When CdHgZnS3 (cadmium mercury zinc sulfide) (Cm, No. 8) is calculated with PET-OMat-S (machine-learned potential), the E_form is -0.52 eV atom⁻¹.
When Hf3Zr3N4 (Cm) is calculated with PBE (remark: doubtful: it includes the strain energy of another functional's geometry), the E_form is -1.34 eV atom⁻¹.
When ordered Sc0.6Ga0.4N (C2/m, No. 12) is calculated with PBE, the E_form is -1.08 eV atom⁻¹.
When orthorhombic antiperovskite Ca3NP is calculated with PET-MAD-S 1.6 (machine-learned potential), the E_form is -1.25 eV atom⁻¹.